Calculated properties

formula  space group  method  real permittivity ε′ at 633 nm  imaginary part of the dielectric function at 633 nm
YIr6Ge4  P-6m2  r²SCAN  7.1  19
orthorhombic CaPd6Bi6  Immm, orthorhombic  r²SCAN  -9.0  25
rhombohedral TiTa3Cr8  R3m, rhombohedral  r²SCAN  7.8  52
tetragonal ScTi2Ta  P4/mmm, tetragonal  r²SCAN  1.3  18
Au7GaGe2  Cmmm  r²SCAN  -8.0  24
cubic ZrNi4Rh  F-43m, cubic  r²SCAN  -3.3  24
hexagonal RbPaPo3  P63/mmc, hexagonal  r2SCAN+rVV10  4.2  8.1
tetragonal WMo2Cr  P4mm, tetragonal  r²SCAN  5.6  31
Nb14RhPt  Cmmm  r²SCAN  -12  27
hexagonal CaLaPt4Sn2  P-6m2, hexagonal  r²SCAN  -3.3  9.6
tetragonal BaPdInGe2  I4mm, tetragonal  r²SCAN  -5.0  12
cubic Y4MgIr  F-43m, cubic  r²SCAN  0.38  19
tetragonal Y2SnGe2  P4/mbm, tetragonal  r²SCAN  -7.6  20
tetragonal MoCrGa  I4mm, tetragonal  r²SCAN  14  32
cubic Pd2ZnIn  Fm-3m, cubic  r²SCAN  -7.9  3.2
Mg2TaAl5  I4/mmm  r²SCAN  -2.6  36
tetragonal NiAuAl4  P4/mmm, tetragonal  r²SCAN  -8.3  4.2
tetragonal Ni2IrSi  P4/mmm, tetragonal  r²SCAN  -1.6  35
tetragonal TiTaW6  P4/mmm, tetragonal  r²SCAN  -2.3  22
monoclinic Ag7Ga3  C2/m, monoclinic  r²SCAN  -22  13
tetragonal NiCu5Al2  P4/mmm, tetragonal  r²SCAN  -14  11
V2Ru3Pt  I41/amd  r²SCAN  -6.0  42
tetragonal RuRh3Zn2  P4/mmm, tetragonal  r²SCAN  -14  31
ScIr4Ga3  P4/mmm  r²SCAN  8.6  17